DFT results

At the r2SCAN meta-GGA level, an O vacancy near the interface of Si2N2O on Si(001) (2.7 Å into the amorphous Si2N2O from interface 1, at a site bonded to 2 Si) (remark: one site in one model; shallow levels aren't counted; the defect moves or rebonds away from this site) shows a stable charge state throughout the Si band gap of 0.00 e. At the HSE06 hybrid DFT level, an O vacancy with added H and F near the interface of amorphous HfO2 on amorphous SiO2 (a-HfO2 side of interface 1, d = 1.2 Å) (remark: one site in one model; a nearby site is lower; a lower state of another sort isn't counted; a lower structure may be missing; not checked against measurements) shows a passivation reaction energy, atom exchange with H2 and F2 molecules, negative for an exothermic reaction, with the Fermi level at mid-gap of amorphous HfO2 of -4.87 eV and a reaction energy of passivation by HF molecule (negative if exothermic), EF at mid-gap of amorphous HfO2 of -1.96 eV.